Simulation summary

At the r²SCAN+rVV10 level, Y6Bi3TeSe2 (C2/m) shows a single-crystal elastic constant C44 of 58.6 GPa, a single-crystal elastic constant C55 of 58.2 GPa, a single-crystal elastic constant C66 of 41.7 GPa, a single-crystal elastic constant C15 of -22.3 GPa, a single-crystal elastic constant C25 of 23.0 GPa and a single-crystal elastic constant C35 of 0.5 GPa. At the r2SCAN meta-GGA level, the Zr-Rh-Pt-Ga compound ZrRhPtGa (I-4m2) shows a single-crystal elastic constant C11 of 231 GPa, a single-crystal elastic constant C12 of 197 GPa, a single-crystal elastic constant C13 of 153 GPa, a single-crystal elastic constant C33 of 307 GPa, a single-crystal elastic constant C44 of 60.3 GPa and a single-crystal elastic constant C66 of 148 GPa. At the r2SCAN meta-GGA level, the Ba-Pt-Au compound Ba3Pt2Au4 (C2/m) shows a single-crystal elastic constant C46 of 4.1 GPa. According to r2SCAN meta-GGA, the Sr-Mg-Zn compound SrMg7Zn5 (Imm2) has a single-crystal elastic constant C11 of 86.7 GPa, a single-crystal elastic constant C12 of 31.1 GPa, a single-crystal elastic constant C13 of 27.7 GPa, a single-crystal elastic constant C22 of 102 GPa, a single-crystal elastic constant C23 of 14.8 GPa and a single-crystal elastic constant C33 of 106 GPa. At the r2SCAN meta-GGA level, lanthanum yttrium oxide (C2) shows a single-crystal elastic constant C11 of 199 GPa, a single-crystal elastic constant C12 of 99.6 GPa, a single-crystal elastic constant C13 of 89.1 GPa, a single-crystal elastic constant C22 of 184 GPa, a single-crystal elastic constant C23 of 103 GPa and a single-crystal elastic constant C33 of 202 GPa. According to r2SCAN meta-GGA, Ca2Ir2Si2C (C2/m) has a single-crystal elastic constant C44 of 56.7 GPa, a single-crystal elastic constant C55 of 63.1 GPa, a single-crystal elastic constant C66 of 79.8 GPa, a single-crystal elastic constant C15 of -11.5 GPa, a single-crystal elastic constant C25 of 6.9 GPa and a single-crystal elastic constant C35 of 20.9 GPa. According to r²SCAN+rVV10, C10H10N8Ni (P-1) has a single-crystal elastic constant C11 of 31.8 GPa, a single-crystal elastic constant C12 of 7.2 GPa, a single-crystal elastic constant C13 of 7.6 GPa, a single-crystal elastic constant C22 of 14.1 GPa, a single-crystal elastic constant C23 of 11.0 GPa and a single-crystal elastic constant C33 of 26.9 GPa. At the r2SCAN meta-GGA level, Ce2MgNi2 (P4/mbm) shows a single-crystal elastic constant C11 of 97.2 GPa, a single-crystal elastic constant C12 of 55.7 GPa, a single-crystal elastic constant C13 of 53.1 GPa, a single-crystal elastic constant C33 of 91.2 GPa, a single-crystal elastic constant C44 of 30.7 GPa and a single-crystal elastic constant C66 of 34.4 GPa. According to r2SCAN meta-GGA, scandium aluminum carbide (Sc5Al3C4) (P4/mbm) has a single-crystal elastic constant C11 of 214 GPa, a single-crystal elastic constant C12 of 75.4 GPa, a single-crystal elastic constant C13 of 70.4 GPa, a single-crystal elastic constant C33 of 277 GPa, a single-crystal elastic constant C44 of 105 GPa and a single-crystal elastic constant C66 of 79.7 GPa. According to r2SCAN meta-GGA, the Cs-Au-Sn compound Cs4Au7Sn2 (R-3m) has a single-crystal elastic constant C11 of 58.5 GPa, a single-crystal elastic constant C12 of 31.0 GPa, a single-crystal elastic constant C13 of 26.8 GPa, a single-crystal elastic constant C33 of 64.1 GPa, a single-crystal elastic constant C44 of 13.7 GPa and a single-crystal elastic constant C14 of -5.3 GPa. At the r2SCAN meta-GGA level, Zr4InSbN2 (P-6m2) shows a single-crystal elastic constant C11 of 193 GPa, a single-crystal elastic constant C12 of 103 GPa, a single-crystal elastic constant C13 of 114 GPa, a single-crystal elastic constant C33 of 242 GPa and a single-crystal elastic constant C44 of 94.2 GPa. According to r2SCAN meta-GGA, LaZn4 (Cmcm) has a single-crystal elastic constant C44 of 38.6 GPa, a single-crystal elastic constant C55 of 54.0 GPa and a single-crystal elastic constant C66 of 36.9 GPa.